DFT results

PbSi3C3Sn in Pm / PBEsol (remark: without LO-TO splitting) / top zone-centre optical mode: 840 cm^-1
Ag1 Ir1 Sc2 in Fm3̄m, same cell size and shape as Sc₂IrCu / r2SCAN / density of states N(E) averaged over approximately EF ± 0.2 eV: 0.506 states/eV per atom / Fermi velocity averaged over the Fermi surface: 5.237 10⁵ m/s / direction-averaged Drude plasma frequency: 4.773 eV / direction-averaged ρλ: 12.77 10⁻¹⁶ Ω m²
Cu1 Ge2 La2 Pd1 in P6̄m2, +1.6% axial strain in the [11̄00] direction / HISS / V/N: 22.8 A^3/atom
Ba2CaSiO5 in P-42m / MACE-MPA-0 (machine-learned potential) / V/N: 17.4 A^3/atom
As1 Cl1 Hg3 I2 in Pm / r2SCAN (remark: without LO-TO splitting) / top zone-centre optical mode: 222 cm^-1
Au2 Ge1 Sb1 in R3̄m / PBEsol / V/N: 20.6 A^3/atom
NbSn2PtSe8 in P2/m / rVV10 / lowest optical phonon frequency at Γ (imaginary shown as negative): -77.89 cm^-1
Mg1 N2 Th1 in Pmmn / PBEsol / formation energy: -1.34 eV/atom
K2 Na2 O4 Sn1 in C2/m / r2SCAN / calculated band gap Eg: 1.71 eV
trirutile magnesium tantalate, under uniaxial strain of +1.6% in the [110] direction, other dimensions fixed / HSE06 / lowest optical phonon frequency at Γ (imaginary shown as negative): -31.16 cm^-1
C1 Zn1 Zr2 in P6₃/mmc / AM05 / density of states N(E) averaged over approximately EF ± 0.2 eV: 0.782 states/eV per atom
3R-molybdenum ditelluride, under biaxial strain of +1.5% in the (0001) plane / B3LYP / calculated band gap Eg: 1.49 eV; vs experiment: unstrained MoTe2 (2H): band gap = 1.0 eV (approximate value)
Ba1 C2 Fe2 in I4/mmm / SOGGA / formation energy: -0.11 eV/atom
CdSnSeO6 in P312 / HSE06 / formation energy: -1.02 eV/atom
Al1 V5 in Cmmm, under 10 GPa pressure / HISS / V/N: 12.7 A^3/atom
Mo1 Pt3 Ru3 Ta1 in P6̄m2 / PBEsol / V/N: 14.5 A^3/atom